## orthorhombic WB4 (space group Immm), +2.25% shear strain between [100] and [010]
PET-OMat-S (machine-learned potential) results
energy relative to the unstrained cell: 3.343 meV/atom
shear stress: 5.499 GPa

## C4H4GaI3N2 (space group P-1), -0.8% biaxial strain in the (001) plane
rVV10 results
energy relative to the unstrained cell: 0.158 meV/atom
mean in-plane stress, positive in tension: -0.163 GPa

## cubic Pb2ScNbO6
r²SCAN results
hole mass (harmonic mean over directions): 0.491 m_e

## monoclinic Co3RuNi4Si4 (space group Cc)
r²SCAN results
density: 7.938 g/cm³
mean distance to the nearest neighbour: 2.286 Å
lattice constant a: 7.346 Å
lattice constant b: 10.20 Å
lattice constant c: 7.885 Å
β of the conventional cell: 117.7 °